Calculated properties

Crystal	Symmetry	System	Functional	Remark	Result
monoclinic Pt2NiIrSc2	C2/m	-	PET-OMat-S (machine-learned potential)	-	K_0 175 GPa
trigonal InCuLa	P31m	substitutional Mg impurity at the In site (MgIn), 1/9 substitution	HSE06	-	electronic DOS in a window of about ±0.4 eV centered on the Fermi energy 0.549 states/eV per atom
monoclinic Ni3Sb2As2(010) slab	P21/c	d_slab = 6.4 Å	BLYP	-	calculated bandgap energy 0.00 eV
trigonal InCuPd2(11-20) slab	P3m1	d_slab = 8.7 Å	r²SCAN	-	surface energy 0.54 J m-2
monoclinic AlGa3Ca2(010) slab	Cm	d_slab = 6.7 Å	r²SCAN	-	average nearest-neighbor distance 2.790 angstrom; slab thickness between the outermost nuclei 5.012 angstrom; shortest interatomic distance 2.597 angstrom
Sn2SiGe2	Cm	-	PET-MAD-S 1.6 (machine-learned potential)	-	K_0 54 GPa
orthorhombic SrBa3(001) slab	Cmcm	d_slab = 13.7 Å	r2SCAN+SOC	-	electronic DOS in a window of about ±0.2 eV centered on the Fermi energy 1.364 states/eV per atom
tetragonal IrNb4Ti4(100) slab	I4/mmm	d_slab = 9.6 Å	LDA	doubtful: it includes the strain energy of another functional's geometry	surface energy 2.39 J m-2
tetragonal Zn2Ru2LaC	P4/mmm	substitutional Si impurity at the C site (SiC), 1/4 substitution	SOGGA	-	electronic DOS in a window of about ±0.4 eV centered on the Fermi energy 0.476 states/eV per atom
MgZnO2	Cm	neutral O vacancy (site 1 of 6), 36-atom cell, from the pure elements	SevenNet-l3i5 (machine-learned potential)	-	defect formation energy 5.68 eV
orthorhombic Mg2SrO3(100) slab	Immm	d_slab = 5.0 Å	PBEsol	-	conduction band minimum below the vacuum level 2.57 eV
CaAuIn	Pnma	-	r2SCAN+rVV10	-	electronic DOS in a window of about ±0.4 eV centered on the Fermi energy 0.415 states/eV per atom
Li2BaGeO4	I-42m	-	SevenNet-0 (machine-learned potential)	-	VRH shear modulus G 33.06 GPa; Hill-averaged Young's modulus 86.03 GPa; elastic constant C11 121.4 GPa; elastic constant C12 59.92 GPa; elastic constant C13 47.62 GPa; elastic constant C33 101.0 GPa
rhombohedral NbTa5N3	R3	substitutional Ti impurity at the Ta site (TiTa) (site 3 of 3), 1/20 substitution	r2SCAN+SOC	-	electronic DOS in a window of about ±0.4 eV centered on the Fermi energy 0.405 states/eV per atom
orthorhombic NiLu	Pnma	-	r2SCAN+rVV10	-	mean atomic volume 18.1 Å3/atom
OsOCl2	Immm	sheet, 2 layers	r²SCAN	-	calculated bandgap energy 0.00 eV
tetragonal Bi2MgSrCs2	P-4m2	neutral Sr-on-Cs antisite (SrCs), supercell size: 24 atoms	r2SCAN+D4	doubtful	net spin magnetization integrated over the cell 0.090 μ_B; largest on-site spin moment 0.018 μ_B
orthorhombic In2Pd3Sb(110) slab	Cmcm	d_slab = 12.2 Å	optB86b-vdW	-	electronic DOS in a window of about ±0.2 eV centered on the Fermi energy 0.485 states/eV per atom
cubic Hg4PoTe3	Pm-3m	-	OFR2	-	electronic DOS in a window of about ±0.4 eV centered on the Fermi energy 0.528 states/eV per atom; HgPo–HgTe mixing energy (Fm-3m endmembers as reference) 4.208 meV per atom
tetragonal NbSi4C5	I-4m2	neutral Si-on-Nb antisite (SiNb), supercell size: 50 atoms	r²SCAN	doubtful: the cells may differ in a second way, such as a distortion that only some of them made, so their differences needn't come from the stated change	electronic DOS in a window of about ±0.4 eV centered on the Fermi energy 0.137 states/eV per atom
tetragonal Mo2WTa3(101) slab	P4/mmm	d_slab = 9.1 Å	r²SCAN	-	calculated bandgap energy 0.00 eV
TaPt2	I4/mmm	(001) surface, 16.8 Å film	HSE06	-	calculated bandgap energy 0.00 eV
tetragonal Ni4Co(110) slab	I4/m	d_slab = 3.9 Å	TM	-	magnetization M 1.00 μ_B/atom
monoclinic MgSb2F8	C2/m	-	rVV10	-	mean atomic volume 14.4 Å3/atom